DFT results

formula, symmetry, case, theory, remark, result, experimental value
monoclinic aluminum orthoniobate, "C2/m, no. 12", "Fe_{Al}, 12.5% Fe substitution", DSH, -, calculated widest band gap in the vicinity of the Fermi level 4.504 eV; calculated energy of the lowest unoccupied state relative to the highest occupied state 4.504 eV; net spin magnetization integrated over the cell 3 Bohr magnetons; largest local magnetic moment (spin contribution) 2.953 Bohr magnetons, -
Ca2InMg3Zn, "P-1, no. 2", -, PET-MAD-S 1.6 (machine-learned potential), -, GH 19.13 GPa; VRH Young's modulus 48.34 GPa; highest Gamma-point phonon wavenumber of the calculated cell 270.6 cm-1; formation energy referenced to the C2/m phases of Ca2Mg3Zn2 and Ca2Mg3In2 9.879 meV per atom; Poisson's ratio (Voigt–Reuss–Hill average) 0.263; isotropic aggregate VP 4.403 km s⁻¹, -
IrV9, "C2/m, no. 12", "(010) face, 6.3 Å slab", GGA-PBEsol, -, D(E) averaged from about 0.2 eV below to about 0.2 eV above EF 1.380 states/eV per atom, -
PtZn3, "Pmmn, no. 59", -, OFR2, doubtful: it includes the strain energy of another functional's geometry, E_form -0.38 eV atom⁻¹, -
InAl4PSb4, I-4, -, r2SCAN meta-GGA, -, hole conductivity effective mass (directional harmonic mean) 0.238 m_e, -
AgBaMg2Zn, "I4mm, no. 107", "(100) face, 9.1 Å slab", GGA-PBEsol, -, γ_surf 0.70 J m⁻², -
AlCo2Ni, "I-4m2, no. 119", -, HSE06 hybrid DFT, doubtful: it includes the strain energy of another functional's geometry, E_form -0.32 eV atom⁻¹, -
AuH3Ti3, "Pm-3n, no. 223", -, r2SCAN meta-GGA, -, lattice parameter along the a axis 5.270 Å, -
C7Si5Ti2, "R3m, no. 160", -, HSE06 hybrid DFT, doubtful: it includes the strain energy of another functional's geometry, E_form -0.22 eV atom⁻¹, -
LaZr2Ir2, I4/mmm, "(100) surface, 4.5 Å film", BEEF-vdW, -, WF 3.44 eV, -
zinc orthosilicate-II, -, -, GGA-PBEsol, -, calculated band gap 2.71 eV, "Zn2SiO4 (willemite, R-3): band gap 5.4 eV"
MoNb5W4, "P4/mmm, no. 123", "(101) face, 12.6 Å slab", HSE06 hybrid DFT, -, D(E) averaged from about 0.2 eV below to about 0.2 eV above EF 0.587 states/eV per atom, -
Bi2Ni, "Pa-3, no. 205", -, HISS, -, calculated band gap 0.00 eV, -
diantimony trisulfide, "P-1, no. 2", "sheet, layer count 2", rVV10, -, calculated smallest valence-to-conduction band gap at the same k-point 2.000 eV, "bulk Sb2S3 (Pnma): smallest direct gap 1.72 eV (single crystal, direct, optical absorption)"
VTa4NbC6, P-3m1, "neutral V vacancy, 48-atom cell, from the pure elements", r²SCAN+SOC, doubtful, E_form 4.36 eV, -
GeO4Ti, "P2_12_12, no. 18", "Si_{Ge}, 1 in every 8 substituted", DD-PBE0, -, calculated widest band gap in the vicinity of the Fermi level 3.828 eV; calculated energy of the lowest unoccupied state relative to the highest occupied state 3.828 eV, -
CoFe2Pt3, "P2/m, no. 10", "(110) face, 9.2 Å slab", SevenNet-0 (machine-learned potential), -, γ_surf 1.39 J m⁻², -
Y6Ge2Se3S, P-1, "neutral Y vacancy (next to 3 Ge and 3 Se), 36-atom cell, from the pure elements", PET-MAD-S 1.6 (machine-learned potential), -, E_form 3.83 eV, -
Ba3CaS4, "Cmmm, no. 65", -, GAM, -, hole conductivity effective mass (directional harmonic mean) 0.645 m_e; GH 25.74 GPa; VRH Young's modulus 64.25 GPa; highest Gamma-point phonon wavenumber of the calculated cell 246.2 cm-1; Poisson's ratio (Voigt–Reuss–Hill average) 0.248; isotropic aggregate VP 4.481 km s⁻¹, -
FrI3Zn, "Cmc2_1, no. 36", -, HSEsol, -, calculated band gap 4.04 eV, -
AsCdPSi, "Cc, no. 9", "(010) face, 4.1 Å slab", GGA-PBEsol, -, γ_surf 0.59 J m⁻², -
Ge2Si13Sn, "Cm, no. 8", "neutral Si_{Ge} (next to 1 Ge, 2 Si and 1 Sn), 32-atom cell, chemical potentials of the pure elements", GGA-PBEsol, -, E_form -0.01 eV, -
Ba3Cl2Sn, "Immm, no. 71", "(010) face, 9.9 Å slab", MS-B86bl, doubtful: it includes the strain energy of another functional's geometry, γ_surf 0.26 J m⁻², -
AuCu5Sn4, "P1, no. 1", "neutral Cu_{i}, 30 atoms per supercell", HSE06 hybrid DFT, -, D(E) averaged from about 0.4 eV below to about 0.4 eV above EF 0.259 states/eV per atom, -